We ran HSE on ordered Na0.8Cs0.2I (No. 71) and found that its theoretical E_gap is 4.4 eV.